Pt2Al3 (space group P-3m1), neutral O(i), 30-atom simulation cell, Pt-rich chemical potentials | PBEsol | formation enthalpy -1.21 eV
KCo2In9 (space group P6/mmm), neutral In vacancy (2-fold site), 24-atom cell, from the pure elements | PBE | formation enthalpy 1.55 eV
CdP2 (space group Pna21), neutral Va(P) (site 1 of 2), 24-atom simulation cell, P-rich chemical potentials | PBE+D3(BJ) (remark: doubtful: it includes the strain energy of another functional's geometry) | formation enthalpy 2.29 eV
Li3Ag (space group Fm-3m), neutral Ag vacancy, 32-atom cell, Li-rich | PBEsol | formation enthalpy 0.32 eV